First-principles data

Formula, System, Method, Remark, ΔE_ads (negative means binding) [eV]
"Co(CO)3(NO) adsorbed on fluorinated α-Al2O3(0001), with 15.3 bridging F per nm²", "coverage 0.73 per nm², intact", r2SCAN+rVV10, not checked against measurements, -0.40
"WOF4 adsorbed on silanol-terminated α-cristobalite SiO2(101), 4.9 single (non-geminal) silanols per nm²", "molecular adsorption, coverage 0.61 nm⁻²", RPBE-D3//r2SCAN+rVV10, the same calculation in r2SCAN+rVV10 missed its lab check, -0.81